DFT results

monoclinic C12H13Br2OP (space group Cc) was studied in r2SCAN+rVV10 shifted to the HSE06 gap, where its refractive index at 589 nm (at 18° from a) equals 1.78, its refractive index at 589 nm (along b) equals 1.82 and its refractive index at 589 nm (at 48° from c) equals 1.92.

Within r2SCAN, hexagonal PtMg4Y9 (space group P63/mmc) is found to have a nearest neighbours (Y–Pt) of 2.83 Å, a nearest neighbours (Mg–Mg) of 3.05 Å and a nearest neighbours (Y–Mg) of 3.32 Å.

monoclinic TaInOI4 (space group C2) was studied in r2SCAN+rVV10, where its nearest neighbours (Ta–O) equals 1.88 Å, its nearest neighbours (Ta–I) equals 2.77 Å and its nearest neighbours (In–I) equals 3.45 Å.

Within r2SCAN+U, CsPuSnCl6 (space group P312) is found to have a mean Bader basin volume (Cs) of 40.5 Å³, a mean Bader basin volume (Pu) of 20.8 Å³, a mean Bader basin volume (Sn) of 22.8 Å³ and a mean Bader basin volume (Cl) of 36.1 Å³.

AgOF2 (space group C2) was studied in HSE06, where its sizes of the largest moments within atomic spheres (Ag) equals 0.61 μB, its sizes of the largest moments within atomic spheres (O) equals 0.56 μB and its sizes of the largest moments within atomic spheres (F) equals 0.18 μB.

Within r2SCAN+U+rVV10, CsCaFe2Cl8 (space group C2/m) is found to have a site moments (Fe) of 3.72 μB.

tetragonal AuFe4Zr5 (space group P4/mmm) was studied in r2SCAN, where its magnetic moment equals 0.0 μB/atom.

monoclinic Al6ZnAg5 (space group C2/m) was studied in r2SCAN, where its formation energy equals 0.0 eV/atom.

Within r2SCAN, hexagonal BeNpP (space group P63/mmc) is found to have a resistivity times mean free path along worst axis of 40.3 ×10⁻¹⁶ Ω m².

Within r2SCAN, orthorhombic ZnPtNb (space group Immm) is found to have a nearest neighbours (Pt–Zn) of 2.56 Å, a nearest neighbours (Zn–Zn) of 2.56 Å and a nearest neighbours (Nb–Nb) of 2.61 Å.

monoclinic C18H14O4S3 (space group P21) was studied in r2SCAN+rVV10, where its volume equals 10 Å³/atom.

Eu4CmO(BO3)3 (space group Cm) was studied in r2SCAN, where its hole mass (along c) equals 40 m_e.

triclinic CdSb6S8I4 (space group P-1) was studied in HSE06, where its calculated band gap equals 2.1 eV.

Within r2SCAN, YNi4CuSn2 (space group R-3m) is found to have an interband ε2 (3 eV) of 6.4 and an interband ε2 (5 eV) of 7.6.

trigonal MnNiSbO6 (space group P-31c) was studied in r2SCAN+U, where its field gradient Vzz (O) equals -6.50 ×10²¹ V/m², its field gradient's asymmetry (O) equals 0.32, its quadrupole coupling size (O) equals 4.02 MHz and its highest NQR line (O) equals 1.18 MHz.

Within r2SCAN+rVV10, CuTiPS5 (space group P-1) is found to have a volume of 21 Å³/atom.